{"formula": "BiSbSeTe2", "sg": "R-3m", "case": "freestanding sheet, 1 monolayer", "xc": "rVV10", "mean electron mass [m_e]": 0.09}
{"formula": "ordered PbS0.2Se0.6Te0.2", "sg": "Cm", "xc": "LDA", "remark": "doubtful", "mean electron mass [m_e]": 0.12}
{"formula": "FrNa2LiCu2P2", "sg": "C2/m", "xc": "PBEsol", "mean electron mass [m_e]": 0.24}
{"formula": "ordered BeGe0.5Si0.5AsP", "sg": "P1", "xc": "r²SCAN", "mean electron mass [m_e]": 0.31}
{"formula": "Rb2RhCo2S4", "sg": "Fmmm", "xc": "r²SCAN+rVV10", "mean electron mass [m_e]": 0.90}
{"formula": "WMo2Se3Te3", "sg": "Cm", "xc": "vdW-DF-cx", "remark": "doubtful", "mean electron mass [m_e]": 0.54}
{"formula": "ordered Rb0.4Na0.6Br", "sg": "C2/m", "xc": "LDA", "mean electron mass [m_e]": 0.33}
{"formula": "Ba4SbBiO", "sg": "I4mm", "xc": "PBEsol", "mean electron mass [m_e]": 0.16}